Formula & Symmetry & Case & Method & Remark & Result & lab value \\
\hline
Hf2ZrGeO8 & I-42m & (100) surface & DFT (r2SCAN) & - & surface energy 1.7 J/m2 & - \\
orthorhombic antiperovskite Ca$_3$AsN & - & - & r2SCAN, harmonic & - & lowest optical phonon at Γ (negative if imaginary) by r2SCAN 41 cm⁻¹; highest phonon at Γ without the LO shift by r2SCAN 501 cm⁻¹; lowest phonon among the waves that double the cell (negative if imaginary) by r2SCAN 37 cm⁻¹; most imaginary phonon (negative, or 0 if there is none) by r2SCAN 0 cm⁻¹; top of the phonon spectrum by r2SCAN 502 cm⁻¹; mean phonon frequency by r2SCAN 214 cm⁻¹ & - \\
PtZnGa & Pnma, #62 & - & DFT (r2SCAN) & - & net magnetic moment 0.0 μB/atom & - \\
B$_{15}$AsSe$_{16}$ & Cm, #8 & - & a fit to the RPA's screening (on r2SCAN's bands) & - & inverse range of the screening 1.28 Å⁻¹ & - \\
Zr$_5$N$_2$ (20-1) surface & C2/c, #15 & - & RPBE & on the Zr side of (20−1), with the saddle 0.43 eV below the gas & barrier to splitting gaseous H2O in RPBE 0.00 eV & - \\
Ti2InC & P63/mmc & (20-21) surface & r2SCAN+rVV10 & - & surface energy 2.2 J/m2 & - \\
RhCd$_{12}$As$_{23}$ (110) surface & P1, #1 & - & r2SCAN+rVV10 & may be polar & surface energy 0.7 J/m2 & - \\
ordered Ba$_{0.8}$Sr$_{0.2}$O & I4/m, #87 & - & hybrid DFT (HSE06) & - & calculated least direct gap 3.49 eV & - \\
Ti4Mo2Si5 & Ibam & (010) surface & DFT (r2SCAN) & - & surface energy 2.0 J/m2 & - \\
RhPd$_3$Si$_8$ & Pm-3m, #221 & - & DFT (r2SCAN) & - & net magnetic moment 0.0 μB/atom & - \\
ordered CdTe$_{0.25}$Se$_{0.75}$ & Pmm2, #25 & - & HSE06+D3 & - & net magnetic moment 0.0 μB/atom & - \\
greenockite (CdS) & - & - & HSE06+D3 & - & formation energy -0.7 eV/atom & formation enthalpy -161.92 kJ/mol (298 K) \\
YAl$_7$N$_8$ (023) surface & Cm, #8 & - & DFT (r2SCAN) & - & surface energy 1.8 J/m2 & - \\
LaIrAs & I4$_1$md, #109 & - & DFT (r2SCAN) & - & elongation of the equilibrium shape 1.15; flatness of the equilibrium shape 1; share of the equilibrium shape on its main form of face 55.1 %; mean surface energy of the equilibrium shape 1.05 J/m²; formation energy of a 5 nm particle -0.982 eV per atom; sphericity of the equilibrium shape 0.93 & - \\
ZrTi2Co & P4/mmm & - & DFT (r2SCAN) & the magnetic order is undecided & largest atomic moment 1.40 μB; magnetisation 0.17 T; size of the spin polarisation at Fermi level 5 %; lead of parallel spins over the best other order 3 meV per magnetic atom & - \\
Mo$_2$BC & Cmcm, #63 & - & DFT (r2SCAN) & - & elongation of the equilibrium shape 1.09; flatness of the equilibrium shape 1.01; mean surface energy of the equilibrium shape 1.90 J/m²; formation energy of a 5 nm particle -0.103 eV per atom & - \\
MgCdSn$_2$P$_4$ & I-4, #82 & - & hybrid DFT (HSE06) & - & calculated least direct gap 1.69 eV; calculated band gap with spin-orbit coupling 1.67 eV; density 4.10 g/cm³; energy above competing phases -1 meV/atom & - \\
Ni$_2$Ga$_2$Ge (11-20) surface & P-3m1, #164 & spin-restricted & DFT (r2SCAN) & - & work function 4.7 eV & - \\
ScTa$_3$N$_6$ (20-1) surface & P2$_1$/m, #11 & - & DFT (r2SCAN) & - & surface energy 1.2 J/m2 & - \\
KBiO$_2$ & C2/c, #15 & - & DFT (r2SCAN) & - & shear modulus 19 GPa; Young's modulus 49 GPa & - \\
Nb$_2$Mo$_2$AlC$_3$ & P3m1, #156 & spin-restricted & DFT (r2SCAN) & - & formation energy -0.4 eV/atom & - \\
Cu$_3$SbS$_4$ (111) surface & P-43m, #215 & sites: 1 & RPA, on RPBE's structures & - & adsorption energy of H in the RPA -0.79 eV & - \\
Y$_2$Ti$_3$O$_9$ & Pna2$_1$, #33 & spin-restricted & DFT (r2SCAN) & - & formation energy -3.5 eV/atom & - \\
TbCoC$_2$ & Amm2, #38 & V$_{C}^{0}$ defect & DFT (r2SCAN) & 4f moments left out & change of the net moment by a vacancy 0.00 μB & - \\
Bi$_4$As$_2$Se$_3$ & P-3m1, #164 & - & r2SCAN+D4 & - & shear modulus 19 GPa; Young's modulus 49 GPa & - \\
TiNF & Pmmn & V on Ti's site & r2SCAN+rVV10, against HSE06's band edges & - & defect's donor level, below the conduction-band bottom 0.87 eV; defect's deepest level, from the nearer band edge 0.83 eV & - \\
Al$_2$S$_3$ & R-3c, #167 & - & r2SCAN+rVV10 & - & formation energy -1.2 eV/atom & Al2S3 (P61): formation enthalpy -724 kJ/mol (single crystal, 298 K) \\
NaBi4Te7 & P-3m1 & - & r2SCAN+rVV10 & - & net magnetic moment 0.0 μB/atom & - \\
LaPtAl & Pnma, #62 & - & DFT (r2SCAN) & - & volume 22 Å³/atom & - \\
Sr2Cu2CoO2S2 & I4/mmm & - & r2SCAN+rVV10, without spin-orbit coupling, averaged at 300 K, over all directions & - & mean hole mass 2.30 mₑ & - \\
Ta8Os & I4/mmm & - & DFT (r2SCAN) & - & formation energy -0.2 eV/atom & - \\
monoclinic perovskite BiScO$_3$ & - & H$_{i}$ defect & r2SCAN, against HSE06's band edges & - & defect's donor level, below the conduction-band bottom 0.75 eV; defect's acceptor level, above the valence-band top 3.14 eV; defect's deepest level, from the nearer band edge 0.75 eV; formation energy of interstitial H⁺ at the valence-band top, from H2 gas -1.53 eV & - \\